First-principles data

We ran r²SCAN+rVV10 on the reaction Si-Si + HF → Si-F + H-Si of one molecule with one Si-Si bond in hydrogenated amorphous silicon carbide (SiC:H) with 42% H (modelled as Si40C44H60) (at one 2.48 Å bond picked as typical, with the attacked Si bonded to 3 C and 1 Si, and the leaving Si to 3 C and 1 Si at angles of 99°, 107° and 110° to the bond, with the molecule beside it, before it reacts) (remark: the glass is a bond-switching model) and found that its attacked silicon to leaving silicon distance is 2.48 Å, its separation between the Si under attack and the incoming molecule's F is 5.28 Å, its r(F_mol···H_transferred) is 0.97 Å and its distance d(Si–H) between the leaving and transferred atoms is 5.51 Å.
When the reaction Si-Si + H2 → Si-H + H-Si of one molecule with one Si-Si bond in hydrogenated amorphous silicon (a-Si:H) containing 10% hydrogen (H12Si108 supercell) (at one 2.33 Å bond picked as typical, with the attacked Si bonded to 4 Si, and the leaving Si to 4 Si at angles of 89°, 111° and 134° to the bond, with the molecule beside it, before it reacts) is calculated with r²SCAN+rVV10 (remark: a learned potential made the glass), the attacked silicon to leaving silicon distance is 2.33 Å, the distance of the molecule's attacking hydrogen atom from the attacked silicon atom is 3.47 Å, the distance between the molecule's attacking and transferred hydrogen atoms is 0.75 Å and the distance d(Si–H) between the leaving and transferred atoms is 3.32 Å.
When the reaction Si-Si + HF → Si-F + H-Si of one molecule with one Si-Si bond in Si-rich a-SiN:H with 13 at.% H (Si52N56H16 model) (at one 2.33 Å bond picked as typical, with the attacked Si bonded to 3 N and 1 Si, and the leaving Si to 2 N and 2 Si at angles of 102°, 111° and 134° to the bond, in the product) is calculated with r²SCAN+rVV10 (remark: the glass is a bond-switching model), the attacked silicon to leaving silicon distance is 3.07 Å, the separation between the Si under attack and the incoming molecule's F is 1.64 Å, the r(F_mol···H_transferred) is 2.32 Å and the distance d(Si–H) between the leaving and transferred atoms is 1.46 Å.